DFT results

## gaseous CH2FCl, name: chlorofluoromethane
CCSD(T)//ωB97X-D3(BJ) results
vertical ionisation energy (VIE): 11.84 eV
ionization energy (adiabatic): 11.64 eV

## OH-covered (0001) face of α-Al2O3 bearing 15.3 bridging OH groups per square nanometre, ordered monolayer of the aminosilane C16H21NSi (O-H* + R-SiMe2(NMe2) → O-SiMe2R* + HNMe2, R = biphenyl-4-yl), areal density 2.04 nm⁻², 2-molecule supercell
r2SCAN+rVV10 on rev-vdW-DF2 geometries results
remark: this kind of calculation missed its lab check; such changes were mostly too negative
coating-induced vacuum level shift without band bending: 0.52 eV

## solution-phase reaction HF + [SnF(OH)5]²⁻ → H2O + [SnF2(OH)4]²⁻ (solvent: water)
PBE0-D3(BJ)/SMD//B3LYP-D4 with no outer waters results
remark: not checked against measurements, and ωB97M-V/SMD's mean absolute error on binding constants is 8.1 log units
log Keq at 25 °C: 10.5

## ferroelectric LiTaO3 [R3c], C on O's site, in the growth that favours it most, with chemical potentials relative to the elements of 0 eV for C and -3.96 eV for O
r2SCAN with HSE06 band edges results
remark: not checked against measurements
formation energy at the VBM for charge state +4: -9.14 eV
formation energy at the VBM for charge state +3: -5.45 eV
formation energy at the VBM for charge state +2: -2.05 eV
formation energy at the VBM for charge state +1: 1.34 eV
formation energy at the VBM for charge state 0: 4.62 eV
formation energy at the VBM for charge state -1: 7.88 eV

## polar orthorhombic (Pca21) ZrO2 with Ca on 3.12% of the cation sites and compensating vacancies on 1.56% of the O sites, (111) film at +3% biaxial strain, one quasi-random Zr31CaO63 cell, uniform polarization reversal with the polar and spacer layers swapping roles
DFT-PBEsol results
remark: not checked against measurements
transition-state energy for polarization switching, relative to the initial polar state: 15.5 meV per formula unit
energy of the polarization-reversed state with respect to the starting state, for a fixed dopant arrangement: 9.2 meV per formula unit
switched charge density along c divided by two (Ps): 39.8 μC/cm²

## reaction Ti(cyclo[CCHCHCHCH])* → Ti* + cyclo[CCHCHCHCH]* on Si-terminated C54-TiSi2(111) precovered with 2.2 Ti(Cp) per nm², surface cell area 1.82 nm²
rev-vdW-DF2 results
remark: this method missed its lab check on clean surfaces' barriers; only an estimate, as no saddle converged
activation energy from the adsorbed reactant: 2.06 eV

## β-Si3N4, C dopant on a Si site, charge 0, Cs symmetry, atom: the defect's C, with 4 N as neighbours
DFT-r2SCAN results
on-site force constant along the stiffest axis (all other atoms fixed): 27.0 eV/Å²
intermediate principal value of the onsite force-constant tensor Φii (all other atoms clamped): 25.9 eV/Å²
minimum principal value of the onsite force-constant tensor Φii (all other atoms clamped): 23.8 eV/Å²

## cleavage of the TaF4–H bond in gas-phase TaHF4
ωB97M-V//ωB97X-D3(BJ) results
remark: not checked against measurements
bond dissociation energy D_0: 2.90 eV

## 3C-SiC (F-43m) with Te on 3.7% of the Si sites (1.8×10²¹ cm⁻³), periodic array of neutral dopants, at the undoped r2SCAN lattice, site symmetry -43m, no spin-orbit coupling
HSE06 on r2SCAN geometries results
remark: this method missed its lab check; another form is close in energy, and other methods may prefer it; the Fermi level is uncertain
EF − E_VBM: 3.107 eV

## V_Si near SiO2/4H-SiC on the polar (0001) and (000-1) faces, SiO2/4H-SiC(0001) (Si face) interface 1, site in the 4H-SiC 3.2 Å from the interface, 4 C neighbours
DFT-HSE06 results
remark: one site in one model; the defect moves or rebonds away from this site; this method missed its lab check
ε_vert(+2 → +1) − E_VBM of 4H-SiC: 1.56 eV
structural relaxation energy after vertical charging, q = +2 to q = +1: 0.41 eV
ε_vert(+1 → +2) − E_VBM of 4H-SiC: 0.73 eV
structural relaxation energy after vertical charging, q = +1 to q = +2: 0.42 eV
offset ΔQ of the potential energy minima in the configuration coordinate diagram, +2/+1: 0.8 amu^½ Å

## amorphous MoO3 with 4.1 OH per nm² (a model of molybdenum's native oxide), reaction O-H* + MoO2Cl2 → O-MoO2Cl* + HCl at a full inhibitor layer of (dimethylamino)trimethylsilane (bound by SiMe3(NMe2) + H* → SiC3H9* + C2H7N; 2.7 per nm²), 1.46 nm² cell, gas at 10 Pa
transition-state theory on HSE06-D3(BJ)//r2SCAN+rVV10 results
remark: not checked against measurements; a surface atom is drawn up, over an unknown barrier; from a constrained structure, not a true saddle; one patch of a glass that a learned potential made; the products lie above the transition state; with estimated vibrations
common logarithm of the net per-site reaction rate in s⁻¹ at 250 °C, competition from other reactions ignored: 0.4
common logarithm of the net per-site reaction rate in s⁻¹ at 400 °C, competition from other reactions ignored: 0.0
common logarithm of the net per-site reaction rate in s⁻¹ at 550 °C, competition from other reactions ignored: -0.1

## wurtzite AlN [P63mc], Sb on Al's site
r2SCAN with HSE06 band edges results
maximum stable charge state, q_max: 2 e
minimum stable charge state: -2 e

## gas-phase dissociative electron attachment e⁻ + MoO2Cl(OEt) → MoOCl(OEt)⁻ + O
B2GP-PLYP-D3(BJ)//ωB97X-D3(BJ) results
remark: not checked against measurements
thermochemical onset at 0 K: 5.17 eV

## decomposition step of surface-bound cyclic C(CHCH2)CHCHCHCH to cyclic C(CHCH)CHCHCHCH plus adsorbed H on Ru(10-11)
RPBE//rev-vdW-DF2 results
activation energy from the adsorbed reactant: 0.47 eV

## hydrogen-terminated (100) surface of Si0.5Ge0.5 (2×1 reconstruction, one H per dimer atom), reaction Si-H* + SiH3(NiPr2) → Si-SiH3* + HNiPr2 (ligand exchange on a hydrogen-ended surface), 1.22 nm² surface cell
RPBE//r2SCAN+rVV10 results
remark: not checked against measurements; a higher saddle may lie on the way; one random arrangement of the alloy
activation barrier from the adsorbed state: 1.06 eV
TS energy vs. separated reactants: 1.46 eV
Eb,rev from an intermediate state: 1.03 eV
Ea,overall incl. desorption (largest energy increase from any state to a later one): 1.48 eV

## wet-etch step in which aqueous H2PO4⁻ breaks the Si-O bond of the SiO2 cluster model Si(OSiH3)F2-OSiH3, 3 additional explicit water molecules, 1 M etchant, associative mechanism
LC-ωPBE-D3(BJ)/SMD//B3LYP-D4 results
remark: this method missed its lab check; the change with temperature is unreliable
log10 of the Eyring rate constant per bond (s⁻¹) at 80 °C and 1 M etchant: 5.3
log10 of the Eyring rate constant per bond (s⁻¹) at 160 °C and 1 M etchant: 4.8